r2SCAN gives CoNi3B2 [Fmm2] a G-modulus of 115 GPa and a modulus of elasticity in tension of 302 GPa.